Calculations on an O atom (bonded to 2 Si at 1.65 to 1.66 Å with an angle of 148°; 1.7 Å from the defect's centre; 0.1 Å into the Si0.75Ge0.25 from the Si0.75Ge0.25/SiO2 interface at the channel's upper face) at a Si dangling bond (backed by one Ge, one O and one Si) (charge 0; spin moment 1 μB; 0.6 Å into the Si0.75Ge0.25 from the Si0.75Ge0.25/SiO2 interface at the channel's upper face) in a stack of HfO2/SiO2 on Si0.75Ge0.25(001) strained to Si with r2SCAN ΔSCF on HSE06 geometries (remark: atoms' shifts narrowly missed their lab check; one small model of the interface; the alloy is an ordered stand-in; the mean of any spin-split line; includes this model's interface dipole) yield an O 1s binding energy shift with respect to the average peak position within the amorphous SiO2 on top of the channel without the defect of -1.14 eV. Calculations on a Zn atom (bonded to 4 O; 3.35 Å from the defect) at an O vacancy holding one H (charge +1; as H on metal; the missing O was bonded to 1 In and 2 Zn; nearest metals Zn at 1.8 Å, Zn at 1.9 Å, In at 2.8 Å, Zn at 2.8 Å and Zn at 3.3 Å) in amorphous oxide with a metal composition of In:Ga:Zn = 1:1:2 with LAK on r2SCAN geometries (remark: such values missed their lab check; a learned potential made the glass; the sign means little, as η is near 1) yield a zinc-67 quadrupolar coupling C_Q of 13.7 MHz.